Sc3SbTe2 [R-3m] / r²SCAN+rVV10 / resistivity times mean free path 21.9 10⁻¹⁶ Ω m² / resistivity times mean free path, along the best axis 19.7 10⁻¹⁶ Ω m² / resistivity times mean free path, along the worst axis 23.2 10⁻¹⁶ Ω m² / spin polarisation of the current, negative for the minority spin 0.00 %
Lu3Sb5O12 [I-43m] / r²SCAN / lattice thermal conductivity along a at 300 K by the Boltzmann equation in r2SCAN 1.25 W/(m K) / lattice thermal conductivity along b at 300 K by the Boltzmann equation in r2SCAN 1.25 W/(m K) / lattice thermal conductivity along c at 300 K by the Boltzmann equation in r2SCAN 1.25 W/(m K) / free path beyond which half of the heat is carried at 300 K by the Boltzmann equation in r2SCAN 21.9 nm / mean lattice thermal conductivity with one isotope of each element at 300 K by the Boltzmann equation in r2SCAN 1.28 W/(m K) / share of the heat-carrying phonons' scattering that is by four-phonon collisions at 300 K by the Boltzmann equation in r2SCAN 12.2 %
Ti5Os [C2/m], (0 0 1)-oriented surface / r²SCAN / surface energy 2.28 J/m²
Mn2TiO6 [P-31m] / r²SCAN / formation energy -2.42 eV per atom
Ti6O2N [P-31m] / r²SCAN / phonon-limited resistivity at 300 K along the best direction in r2SCAN, with any correction for spin-orbit coupling 80.07 μΩ cm
Sr2Pd4In3 [Cmce] / phonons alone in r²SCAN, at 300 K / mean free path of electrons at 300 K in r2SCAN 6.5 nm
ScInS3 [Cmc2_1] / Boltzmann equation in r²SCAN+rVV10 / share of the lattice thermal conductivity that is tunnelling between modes in r2SCAN with dispersion forces at 300 K 2.24 % / ratio of the best direction's lattice thermal conductivity to the worst's at 300 K by the Boltzmann equation in r2SCAN 6.01 / lattice thermal conductivity in its worst direction at 300 K by the Boltzmann equation in r2SCAN 1.39 W/(m K) / mean width of the phonons, as a share of their frequency, in r2SCAN with dispersion forces at 300 K 1.8 % / mean lattice thermal conductivity at 300 K by the Boltzmann equation in r2SCAN 5.23 W/(m K)
NaMnCl4 [P2/c] / r²SCAN+rVV10 / shear modulus 11 GPa / Young's modulus 30 GPa